Task: estimate the HSE12s+SOC result for WMoGe2Si2 (Cm).
Answer: density of states within about 0.2 eV of the Fermi level 0.064 states/eV per atom

Task: estimate the GGA-PBEsol result for Sc$_3$AuGa$_2$AlGe$_2$ (#38).
Answer: density of states within about 0.2 eV of the Fermi level 0.479 states/eV per atom, shear modulus (Hill average) 37.01 GPa, Young's modulus (Hill average) 98.64 GPa, Poisson's ratio (Hill average) 0.332, longitudinal speed of sound in a polycrystal 4.675 km/s and transverse speed of sound in a polycrystal 2.342 km/s

Task: estimate the r2SCAN+SOC result for LaAu2Cd (Fm-3m).
Answer: density of states within about 0.2 eV of the Fermi level 0.653 states/eV per atom

Task: estimate the optB88-vdW result for TaVGa (#74) ((100) in-plane biaxial strain of +0.5%).
Answer: density of states within about 0.2 eV of the Fermi level 0.750 states/eV per atom

Task: estimate the r²SCAN result for W$_3$VCN (#44) ((010) in-plane biaxial strain of +1.5%).
Answer: density of states within about 0.2 eV of the Fermi level 0.385 states/eV per atom, energy relative to the unstrained cell 11.90 meV/atom and mean in-plane stress, positive in tension 10.50 GPa

Task: estimate the OFR2 result for NbRh$_2$Al$_3$ (#123).
Answer: density of states within about 0.2 eV of the Fermi level 0.376 states/eV per atom

Q: What does WC give for Sc$_3$TiAu$_4$ (#123) (using the Sc$_3$TiIr$_4$ cell parameters)?
A: The density of states within about 0.2 eV of the Fermi level is 0.897 states/eV per atom.

Task: estimate the GGA-PBEsol result for Hf2WN3 (Immm) (on the lattice of Hf2CrN3).
Answer: density of states within about 0.2 eV of the Fermi level 0.355 states/eV per atom

Task: estimate the GAM result for TiIr (#65) ((001) in-plane biaxial strain of +1.5%, no out-of-plane cell relaxation).
Answer: density of states within about 0.2 eV of the Fermi level 0.880 states/eV per atom, mean Fermi velocity 3.485 10⁵ m/s, energy relative to the unstrained cell 7.685 meV/atom and mean in-plane stress, positive in tension 7.130 GPa

Q: What does r²SCAN give for hcp Fe (P63/mmc)?
A: The density of states within about 0.2 eV of the Fermi level is 1.146 states/eV per atom and the mean Fermi velocity is 3.840 10⁵ m/s.

Task: estimate the rSCAN result for Y$_2$ZnSb (#38).
Answer: density of states within about 0.2 eV of the Fermi level 0.665 states/eV per atom and mean Fermi velocity 3.473 10⁵ m/s

Task: estimate the LDA result for Pt$_3$Cu (#194).
Answer: density of states within about 0.2 eV of the Fermi level 0.904 states/eV per atom

Q: What does r²SCAN give for VSi (#198) (using the WSi cell parameters)?
A: The density of states within about 0.2 eV of the Fermi level is 0.501 states/eV per atom.

Q: What does HSE06 give for cubic Laves phase TiCo$_2$ (+3.6% shear, axes [001] and [110])?
A: The density of states within about 0.2 eV of the Fermi level is 0.921 states/eV per atom, the energy relative to the unstrained cell is 2.407 meV/atom and the shear stress is 3.107 GPa.

Task: estimate the HSE06 result for TaNb2HfN4 (Pmm2).
Answer: density of states within about 0.2 eV of the Fermi level 0.325 states/eV per atom

Q: What does WC give for Y2Fe4Si3Ge (Amm2) (-2.4% biaxial strain in the (001) plane)?
A: The density of states within about 0.2 eV of the Fermi level is 0.973 states/eV per atom.

Task: estimate the HSEsol result for Ca$_4$Zn (#87).
Answer: density of states within about 0.2 eV of the Fermi level 0.899 states/eV per atom

Q: What does HSE06 give for Pb$_2$MnO$_2$Cl$_2$ (#139)?
A: The density of states within about 0.2 eV of the Fermi level is 0.049 states/eV per atom, the spin polarisation near the Fermi level is 44.94 % and the largest spin moment on one atom is 4.284 μB.

Task: estimate the r2SCAN+rVV10 result for LaNiCuSi$_2$ (#119) (using the ZrNiCuSi$_2$ cell parameters).
Answer: density of states within about 0.2 eV of the Fermi level 0.542 states/eV per atom

Q: What does TPSS give for Mo$_4$C$_3$Si (#25)?
A: The density of states within about 0.2 eV of the Fermi level is 0.349 states/eV per atom.

Q: What does OFR2 give for ZrCr$_2$ (#227) (using the NbCr$_2$ cell parameters)?
A: The density of states within about 0.2 eV of the Fermi level is 0.643 states/eV per atom and the largest spin moment on one atom is 0.000 μB.

Q: What does N12 give for NbIrCo2 (P4/mmm) (-1.6% biaxial strain in the (110) plane)?
A: The density of states within about 0.2 eV of the Fermi level is 0.854 states/eV per atom, the mean Fermi velocity is 3.129 10⁵ m/s, the Drude plasma energy (mean over directions) is 4.817 eV, the resistivity times mean free path, ρλ (mean over directions) is 9.127 10⁻¹⁶ Ω m², the energy relative to the unstrained cell is 11.75 meV/atom and the mean in-plane stress, positive in tension is -8.723 GPa.

Task: estimate the HSE12s result for Pt$_2$CuZn (#65).
Answer: density of states within about 0.2 eV of the Fermi level 0.256 states/eV per atom and mean Fermi velocity 9.805 10⁵ m/s

Q: What does LDA give for V$_2$MoRu (#123)?
A: The density of states within about 0.2 eV of the Fermi level is 0.507 states/eV per atom and the mean Fermi velocity is 4.683 10⁵ m/s.

Task: estimate the SG4 result for V$_4$ZnC$_2$S (#187).
Answer: density of states within about 0.2 eV of the Fermi level 0.679 states/eV per atom

Q: What does r2SCAN+SOC give for HfNb2Si2C5 (R3m)?
A: The density of states within about 0.2 eV of the Fermi level is 0.345 states/eV per atom.

Task: estimate the HSE06 result for Zr2TaNbGe2 (P-4m2).
Answer: density of states within about 0.2 eV of the Fermi level 0.292 states/eV per atom, shear modulus (Hill average) 77.94 GPa, Young's modulus (Hill average) 201.7 GPa, elastic constant C11 222.3 GPa, elastic constant C12 186.1 GPa and elastic constant C13 78.64 GPa

Task: estimate the r2SCAN+rVV10 result for NbAu2Zn3 (P4/mmm).
Answer: density of states within about 0.2 eV of the Fermi level 0.383 states/eV per atom

Task: estimate the WC result for Cu$_3$AsTe$_2$Se$_2$ (#5).
Answer: density of states within about 0.2 eV of the Fermi level 0.357 states/eV per atom

Task: estimate the HSE06 result for Ni$_2$AuCu (#123).
Answer: density of states within about 0.2 eV of the Fermi level 0.278 states/eV per atom, spin polarisation near the Fermi level -16.75 % and largest spin moment on one atom 0.973 μB

Q: What does optB88-vdW give for Ca$_2$Pd$_3$ (#71)?
A: The density of states within about 0.2 eV of the Fermi level is 0.351 states/eV per atom.

Q: What does r2SCAN+D3(BJ) give for Al$_2$Si (#164)?
A: The density of states within about 0.2 eV of the Fermi level is 0.306 states/eV per atom and the mean Fermi velocity is 10.94 10⁵ m/s.